Simulation summary

Hf2Se3S (P-3m1), at 600 K by r²SCAN+rVV10 -> median speed of heat-carrying phonons along the lowest-κ direction 1.2 km s⁻¹, τ_median of heat carriers along the axis of smallest κ 40 ps
CrVO4-type thallium(III) phosphate by r²SCAN -> root mean square displacement (RMSD) of Tl along the crystallographic a axis at 298 K 0.109 Å, Tl rms displacement from equilibrium along b, ⟨u_b²⟩^(1/2), at 298 K 0.091 Å, rms vibrational amplitude of thallium in the c direction at 298 K 0.075 Å, root mean square displacement (RMSD) of P along the crystallographic a axis at 298 K 0.070 Å, P rms displacement from equilibrium along b, ⟨u_b²⟩^(1/2), at 298 K 0.081 Å, rms vibrational amplitude of phosphorus in the c direction at 298 K 0.082 Å
tetragonal magnesium iron chromium oxide (MgFeCrO4) (P4122) by r²SCAN+U -> max. phonon frequency 727 cm-1, arithmetic mean of the phonon frequencies 404 cm-1, TD derived from the average phonon frequency 774 K, maximum phonon gap 10 cm-1, vibrational energy at 0 K 75.1 meV/atom, specific heat cv at 298 K 0.646 kJ/(kg K)
MgInGaTe4 (I-4), electrons by r²SCAN + spin-orbit coupling -> S at carrier concentration 1e+18 cm⁻³ and T = 600 K -602 μV/K, S at carrier concentration 1e+19 cm⁻³ and T = 600 K -406 μV/K, S at carrier concentration 1e+20 cm⁻³ and T = 600 K -229 μV/K, S at carrier concentration 1e+21 cm⁻³ and T = 600 K -100 μV/K
tetragonal barium strontium manganese oxide (BaSrMnO4) (I4mm), 300 K by r²SCAN+U -> frequency at 50% cumulative lattice thermal conductivity for 100 nm grains 89 cm-1, frequency at 90% cumulative lattice thermal conductivity for 100 nm grains 344 cm-1
triclinic barium strontium bismuth oxide (BaSr3Bi4O12) (P1) by r²SCAN + spin-orbit coupling (remark: The undoped crystal's own electrons and holes change the coefficient by 10 μV/K or more up to 10¹⁸ per cm³ at 600 K and up to 10¹⁹ at 900 K, and the second set's often at heavier doping and lower temperature too. Those values, of which some even have their sign reversed, hang on the gap, and on giving electrons and holes the same relaxation time. r2SCAN usually makes a gap too narrow. HSE06 gives these bands a gap of 0.96 eV) -> S_undoped(300 K) with DOS scattering -893 μV/K, S_undoped(600 K) with DOS scattering -450 μV/K, S_undoped(900 K) with DOS scattering -302 μV/K
orthorhombic barium nickel carbide (BaNiC2) (Amm2) by HSE06 + spin-orbit coupling -> ratio of a-axis electrical conductivity to relaxation time at 600 K without doping 0.0033 ×10¹⁸ per Ω m s, ratio of a-axis electrical conductivity to relaxation time at 900 K without doping 0.078 ×10¹⁸ per Ω m s, intrinsic b-axis conductivity normalised by the relaxation time τ at 600 K 0.0059 ×10¹⁸ per Ω m s, intrinsic b-axis conductivity normalised by the relaxation time τ at 900 K 0.14 ×10¹⁸ per Ω m s, intrinsic electrical conductivity in the c direction divided by the relaxation time at 600 K 0.0060 ×10¹⁸ per Ω m s, intrinsic electrical conductivity in the c direction divided by the relaxation time at 900 K 0.14 ×10¹⁸ per Ω m s
BaMg2S3 (Immm), at 600 K by r²SCAN -> lattice thermal conductivity along the a axis 1.6 W m-1 K-1, lattice contribution to the b-axis thermal conductivity 2.2 W m-1 K-1, κL along c 1.5 W m-1 K-1
LiSm2OsO6 (P21/c) by r²SCAN -> root mean square displacement (RMSD) of Os along the crystallographic a axis at 298 K 0.059 Å, Os rms displacement from equilibrium along b, ⟨u_b²⟩^(1/2), at 298 K 0.059 Å, rms vibrational amplitude of osmium in the c direction at 298 K 0.058 Å, root mean square displacement (RMSD) of O along the crystallographic a axis at 298 K 0.082 Å, O rms displacement from equilibrium along b, ⟨u_b²⟩^(1/2), at 298 K 0.079 Å, rms vibrational amplitude of oxygen in the c direction at 298 K 0.080 Å
triclinic cesium bismuth bromide (CsBi2Br7) (P-1), p-type conduction by r²SCAN + spin-orbit coupling (remark: The holes are so heavy that they may hop rather than move in bands, which the calculation assumes) -> S at carrier concentration 1e+18 cm⁻³ and T = 600 K 763 μV/K, S at carrier concentration 1e+19 cm⁻³ and T = 600 K 565 μV/K, S at carrier concentration 1e+20 cm⁻³ and T = 600 K 366 μV/K, S at carrier concentration 1e+21 cm⁻³ and T = 600 K 168 μV/K
Hg(IO3)2 (P21) by r²SCAN and r²SCAN+rVV10 -> index of refraction (polarization at polar angle 54° from z, azimuth 180° from x) 2.070, index of refraction (polarization at polar angle 36° from z, azimuth 0° from x) 2.114, refractive index for light polarized along the b axis 2.174
delta-alumina trihydrate, p-type conduction by HSE06 + spin-orbit coupling (remark: The holes are so heavy that they may hop rather than move in bands, which the calculation assumes) -> S at carrier concentration 1e+18 cm⁻³ and T = 300 K 798 μV/K, S at carrier concentration 1e+19 cm⁻³ and T = 300 K 600 μV/K, S at carrier concentration 1e+20 cm⁻³ and T = 300 K 403 μV/K, S at carrier concentration 1e+21 cm⁻³ and T = 300 K 215 μV/K
L21 Au2ZrIn by r²SCAN -> F_vib including zero-point energy at 50 K 16 meV/atom, F_vib including zero-point energy at 100 K 7 meV/atom, F_vib including zero-point energy at 200 K -25 meV/atom, F_vib including zero-point energy at 298 K -69 meV/atom, F_vib including zero-point energy at 600 K -250 meV/atom, F_vib including zero-point energy at 1000 K -549 meV/atom
tetragonal potassium manganese phosphide (KMnP) (P4/nmm) by r²SCAN -> specific heat cv at 298 K 0.559 kJ/(kg K)
orthorhombic SrSi2B2O8 (Pnma) by r²SCAN -> thermal expansion coefficient along the a axis at 300 K 6.6 10⁻⁶/K, thermal expansion coefficient along the b axis at 300 K 4.9 10⁻⁶/K, αc(300 K) 2.3 10⁻⁶/K
orthorhombic Sn2O(CN2) (tin(II) oxide carbodiimide) (Pccn), p-type conduction by HSE06 + spin-orbit coupling -> S at carrier concentration 1e+18 cm⁻³ and T = 900 K 581 μV/K, S at carrier concentration 1e+19 cm⁻³ and T = 900 K 384 μV/K, S at carrier concentration 1e+20 cm⁻³ and T = 900 K 196 μV/K, S at carrier concentration 1e+21 cm⁻³ and T = 900 K 67 μV/K